Calculated properties

* ordered Hf0.5Zr0.5O2 in Pc, monoclinic, O monovacancy next to a W substitutional on Hf, polar orthorhombic phase, Hf and Zr in alternate (001) planes, charge +1, spin 1/2, on the O site with 2 Hf and 2 Zr at a mean 2.19 Å, about C1 symmetry, nucleus: Zr with 6 O at 2.03 to 2.34 Å, 3.35 Å from the atom with the most spin: HSE (remark: hardly checked against measurements for such a metal; the isotropic part is numerically unsure by about 3 MHz; the isotropic part lacks core polarization) ⁹¹Zr principal hyperfine coupling constant of smallest magnitude 5.07 MHz, ⁹¹Zr hyperfine interaction tensor eigenvalue of second-largest magnitude 5.84 MHz, ⁹¹Zr principal hyperfine coupling constant of largest magnitude 9.36 MHz
* baddeleyite (zirconium dioxide), Co substitutional on Zr, charge +1, spin 2, about C1 symmetry, nucleus: Zr with 7 O at 2.04 to 2.28 Å, 3.15 Å from the atom with the most spin: HSE (remark: hardly checked against measurements for such a metal; a lower, rearranged state exists; the ground state is unsure; the isotropic part is numerically unsure by about 3 MHz; the isotropic part lacks core polarization) ⁹¹Zr principal hyperfine coupling constant of smallest magnitude -1.79 MHz, ⁹¹Zr hyperfine interaction tensor eigenvalue of second-largest magnitude -2.50 MHz, ⁹¹Zr principal hyperfine coupling constant of largest magnitude -4.30 MHz